Computed values

compound & symmetry & system & theory & remark & result \\
\hline
Pd$_3$Zn & Pmmm, No. 47 & on the lattice of Rh3Zn & DFT-PBEsol & doubtful: the average over energy may be far from the value at the Fermi level itself, and can even change the other way & D(E) averaged from about 0.2 eV below to about 0.2 eV above E$_F$ 0.864 states/eV per atom \\
Mg2YCu2 & I4/mmm & on the lattice of Mg2YPd2 & DFT-PBEsol & - & D(E) averaged from about 0.2 eV below to about 0.2 eV above E$_F$ 0.579 states/eV per atom \\
In$_2$B$_2$N$_3$As & Pmm2, No. 25 & - & LAK & - & D(E) averaged from about 0.2 eV below to about 0.2 eV above E$_F$ 0.236 states/eV per atom \\
Mo$_3$Cu$_2$ & I4/mmm, No. 139 & - & r2SCAN+SOC & - & D(E) averaged from about 0.2 eV below to about 0.2 eV above E$_F$ 0.825 states/eV per atom \\
LaScPd$_2$ & P4/mmm, No. 123 & - & BEEF-vdW & - & D(E) averaged from about 0.2 eV below to about 0.2 eV above E$_F$ 0.999 states/eV per atom; average v$_F$ 3.927 10⁵ m/s \\
Cu$_2$Ag$_5$ & C2/m, No. 12 & on the lattice of Pt2Ag5 & DFT-HSE06 & - & D(E) averaged from about 0.2 eV below to about 0.2 eV above E$_F$ 0.228 states/eV per atom \\
Ni$_2$GaGe & P6$_3$/mmc, No. 194 & - & DFT-PBEsol & - & D(E) averaged from about 0.2 eV below to about 0.2 eV above E$_F$ 0.318 states/eV per atom; G$_H$ 37.27 GPa; Hill Young's modulus E$_H$ 103.5 GPa; C11 240.9 GPa; C12 97.12 GPa; C13 122.3 GPa \\
Zr$_3$Sn & P6$_3$/mmc, No. 194 & - & DFT (LDA) & - & D(E) averaged from about 0.2 eV below to about 0.2 eV above E$_F$ 0.809 states/eV per atom \\